DFT results

model native CuO_x surface (Cu₂O(100), 5.6 bridge-bonded OH per nm²) relative to an amorphous SiO₂ surface (4.1 OH per nm²), initial uptake of HfCl4 after the inhibitor butanethiol (100 Pa; a full layer wherever it stays), gas-phase precursor at a pressure of 10 Pa
functional: transition-state theory on rev-vdW-DF2//r²SCAN+rVV10 (no better than guessing on published processes)
remark: this method missed its lab check on sticking probabilities; first steps on ideal surfaces, not a film's selectivity; one patch of a glass that a learned potential made; the limits are for a further step that takes 1 s or no time; the slab has a lower form; this approach missed its lab check on selectivity; uptake on oxidised Cu may be too low
lower limit of the base-10 logarithm of the rate of uptake on oxidised Cu relative to that on SiO₂ at 150 °C: -50.1
upper limit of lg(R_Cu,ox/R_SiO₂) at T = 150 °C: -49.0